DFT results

We ran DD-PBE0 on substitutional Cl on the O site in amorphous In-Zn-O (In:Zn = 1:5) (at an O site originally bonded to Zn at 1.98 Å, Zn at 2.01 Å, In at 2.16 Å, In at 2.23 Å, Fermi level at the conduction band minimum, against ½Cl2 and ½O2) (remark: a learned potential made the glass; not checked against measurements; one site in one model) and found that its ΔE_f (charge +1) is 1.58 eV.
When the surface reaction CH3CH2C(O)CCHC(ads) + O(ads) → CH3CHC(O)CCHC(ads) + OH(ads) on Mo(110) is calculated with harmonic transition-state theory on r²SCAN+rVV10//rev-vdW-DF2 (remark: the same calculation in rev-vdW-DF2 missed its lab check on barriers), the log₁₀(k_1/s⁻¹), forward step, per site with θ = 1 for each adsorbed reactant, T = 200 °C is -1.5, the log₁₀(k_1/s⁻¹), forward step, per site with θ = 1 for each adsorbed reactant, T = 300 °C is 1.0, the log₁₀(k_1/s⁻¹), forward step, per site with θ = 1 for each adsorbed reactant, T = 400 °C is 2.7 and the 300 °C reverse rate constant per site at unit coverages, log10(k/s⁻¹) is 9.4.
When the reaction Ru(EtCp)(dmpd)* → Ru(dmpd)* + (EtCp)* on Ru(0001) precovered with 10.1 H per nm² (1.59 nm² cell, dmpd: 2,4-dimethylpentadienyl) is calculated with harmonic transition-state theory on RPBE//rev-vdW-DF2 (remark: the layer rearranges into a higher form than its reference, and a lower one may exist; the search may have missed a lower arrangement of the layer; DFT didn't follow the whole path; the saddle is mainly another motion than the bond's breaking; may be too fast, as any rise to the separated fragments isn't counted; the reactant is unbound in this method, so this means little), the base-10 logarithm of the forward reaction rate constant in s⁻¹ at 200 °C is -8.0, the base-10 logarithm of the forward reaction rate constant in s⁻¹ at 300 °C is -4.3 and the base-10 logarithm of the forward reaction rate constant in s⁻¹ at 400 °C is -1.8.
We ran PBEsol on r²SCAN geometries on Al impurity in orthorhombic MoN (space group Pnma) (rich limits set by the pure elements or spontaneous vacancies, ignoring other compounds) (remark: the same calculation in r2SCAN missed its lab check; the perfect host can distort, which makes this less sure; this route is in doubt) and found that its equilibrium activation energy for diffusion by the Mo vacancy mechanism, relative to its most stable site (Mo-rich limit) is 3.77 eV and its equilibrium activation energy Q for diffusion via Mo vacancies in the N-rich limit, measured from its lowest-energy site is 2.70 eV.
When the gas-phase dissociation SiCl2(CO) → SiCl2 + CO is calculated with r²SCAN-D4//ωB97X-D3(BJ) (remark: not checked against measurements), the bond dissociation energy at 0 K is 0.08 eV.
We ran PBEsol + Boltzmann transport with a constant mean free path on skutterudite NiP3 (r2SCAN structure) (remark: not checked against measurements) and found that its transverse ordinary magnetoresistance Δρ/ρ_0 (three-axis mean, B × mean free path = 100 T·nm) is 3.3 %, its transverse ordinary magnetoresistance Δρ/ρ_0 (three-axis mean, B × mean free path = 1000 T·nm) is 76 %, its orbital LMR at B × MFP = 100 T nm (mean of three axes) is 1.3 % and its orbital LMR at B × MFP = 1000 T nm (mean of three axes) is 25 %.
When N on O's site in amorphous In-Ga-Zn oxide (In:Ga:Zn = 2:1:1) (at an O site originally bonded to Ga at 1.87 Å, In at 2.10 Å, In at 2.25 Å, Fermi level at the conduction band minimum, against ½N2 and ½O2) is calculated with HSE06 (remark: a learned potential made the glass; not checked against measurements, and a related check on crystals missed; one site in one model), the ΔE_f (charge +1) is 4.97 eV and the ΔE_f (charge -1) is 3.81 eV.
We ran r²SCAN+rVV10//rev-vdW-DF2 on the Al3Sc(111) surface reaction H2O(ad) + O(ad) → 2 OH(ad) (Al/Sc termination) (remark: the same calculation in rev-vdW-DF2 missed its lab check) and found that its transition-state energy relative to the separately adsorbed reactants is 0.52 eV.
When an In atom (neighbours O at 2.15, 2.15, 2.21 and 2.28 Å; H at 1.75 Å; nearest metal Zn at 2.87 Å; 1.75 Å from the defect) at interstitial H (charge -1; as H on metal; nearest metals In at 1.8 Å, In at 2.5 Å, In at 2.9 Å, In at 3.2 Å and Zn at 3.3 Å) in a-In–Ga–Zn–O with cation ratio In:Ga:Zn = 2:1:3 is calculated with LAK on r²SCAN geometries (remark: such values missed their lab check, which had only other elements; a learned potential made the glass; usually not the lowest form at this charge), the ¹¹⁵In NQCC (C_Q) is -383 MHz and the η_Q is 0.23.
We ran LAK on r²SCAN geometries on a Ga atom (bonded to 4 O; to 6 O without the defect; 2.22 Å from the defect) at an O vacancy (charge 0; the missing O was bonded to 2 In, 1 Ga and 1 Zn; nearest metals In at 1.8 Å, In at 1.9 Å, Ga at 2.2 Å, Zn at 2.5 Å and Ga at 3.6 Å) in amorphous In-Ga-Zn oxide (In:Ga:Zn = 1:3:2) (remark: such values missed their lab check; a learned potential made the glass) and found that its ⁷¹Ga C_Q is 27.2 MHz.
When the reaction SiClN(CH3)2* → SiN(CH3)2* + Cl* on Si/Ti-terminated Ti5Si3(0001) is calculated with harmonic transition-state theory on optB88-vdW//rev-vdW-DF2 (remark: the same calculation in rev-vdW-DF2 missed its lab check on barriers; the program warned about an electronic state), the base-10 logarithm of the forward reaction rate constant in s⁻¹ at 200 °C is 0.9, the base-10 logarithm of the forward reaction rate constant in s⁻¹ at 300 °C is 3.1, the base-10 logarithm of the forward reaction rate constant in s⁻¹ at 400 °C is 4.6 and the 300 °C reverse rate constant per site at unit coverages, log10(k/s⁻¹) is -5.1.
When mode I cleavage on (311) in cubic TiC (space group Fm-3m) (cut between atomic planes 0.65 Å apart, with C outermost on one side and Ti on the other) is calculated with PBEsol on rescaled r²SCAN geometries (remark: not checked against measurements; may be of another magnetic state; may depend on the slab's thickness), the Griffith work of fracture after relaxation in a 1×1 in-plane cell (both fracture surfaces together) is 6.44 J/m^2.